Simulation summary

Q: What does PBE give for SnNi2P2 (tin nickel phosphide) (space group Cmcm, #63)?
A: The maximum local spin moment is 0.000 μ_B.

Q: What does PBEsol give for ScMgTe2I (space group I-4m2, #119)?
A: The mean atomic volume is 33.7 Å³ per atom.

Task: estimate the SevenNet-0+D3(BJ) (machine-learned potential) result for Sr2HfTiO6 (strontium hafnium titanium oxide) (space group Fm-3m, #225) (-3.6% [001] uniaxial strain).
Answer: mean atomic volume 12.7 Å³ per atom

Q: What does optB88-vdW give for In3PAs2 (space group I-4m2, #119)?
A: The mean atomic volume is 28.9 Å³ per atom.